Computed values

formula  space group  system  theory  remark  result
single Pb atom on freestanding pristine hexagonal bilayer SiO₂  -  -  rev-vdW-DF2 on r2SCAN+rVV10 geometries  not checked against measurements  activation energy for penetration of the sheet from the site where it lands 1.97 eV
Si(111), with one H on each top Si atom  -  etch step (*Si)GeCl3 + H(g) → *Si• + GeHCl3(g) (H• breaking the last Ge-Si back bond, from the Ge side), 1.15 nm² cell  HSE06-D3(BJ)//r2SCAN+rVV10  this method missed its lab check on barriers; its electronic state is in doubt; semilocal DFT tends to lower or remove radicals' barriers; the saddle covers only a later part of the step  activation energy from the initial state 0.05 eV; highest overall barrier between any state and a later state, with the desorption step counted 0.49 eV
amorphous multicomponent oxide with In, Ga and Zn cations in a mole ratio of 3:1:1  -  In atom (neighbours O at 2.09, 2.14, 2.20 and 2.24 Å; H at 1.82 Å; nearest metal Ga at 3.17 Å; 1.82 Å from the defect) at an O vacancy holding two H (charge +2; as one H on metal and a hydroxyl; the missing O was bonded to 3 In; nearest metals In at 1.8 Å, In at 2.5 Å, In at 2.7 Å, Zn at 3.3 Å and In at 3.5 Å)  r²SCAN  such values missed their lab check, which had only other elements; a learned potential made the glass; the sign means little, as η is near 1  ¹¹⁵In quadrupolar coupling constant C_Q -136 MHz; EFG asymmetry parameter η 0.96
ordered Hf₀.₅Zr₀.₅O₂  Pc  O-site vacancy (VO), O site, CN = 2 Hf + 1 Zr, ⟨d⟩ = 2.11 Å, M = 0 μB (q = +2) and 1 μB (q = +1)  r²SCAN  from an extrapolated curve; such barriers missed their lab check, and real ones can be far lower  classical barrier for electron capture at charge state +2 (configuration-coordinate diagram) 0.05 eV
monoclinic HfO2  P21/c  N on O's site next to interstitial Cu, in its lowest form at each charge  DD-r2SCAN  not checked against measurements  lowest principal value of the force dipole tensor at defect charge q = 0 (positive when it dilates the crystal) 6.7 eV; intermediate eigenvalue of the elastic dipole tensor in charge state 0 (positive for lattice expansion) 9.4 eV; highest principal component of the elastic dipole tensor, P_max (charge state 0, positive for expansion of the host) 15.1 eV
substitutional Ru on the Ta site in amorphous Ru₃₇Ta₃₇N₂₆  -  site average  PBEsol on r2SCAN geometries  not checked against measurements; a learned potential made the glass; only 2 sites gave a value  formation energy of the substitutional atom, bulk Ru and Ta references 2.18 eV
elementary step CHCCHCCF₂* + * → CCCHCCF₂* + H* on θ-CuAl₂(001) with Al termination  -  -  harmonic transition-state theory on rev-vdW-DF2  this method missed its lab check on barriers  log10(kf/s⁻¹) at 200 °C -0.3; log10(kf/s⁻¹) at 300 °C 2.1; log10(kf/s⁻¹) at 400 °C 3.7; lg(k_rev/s⁻¹) at 300 °C, site-normalised, unit coverages 5.6; log10 of the reactive sticking probability at 300 °C 0.0
gas-phase ion-pair formation e⁻ + AlHEt2 → AlHEt⁺ + C2H5⁻ + e⁻  -  -  PBE0-D3(BJ)//ωB97X-D3(BJ)  not checked against measurements  Eth (thermochemical, 0 K) 10.05 eV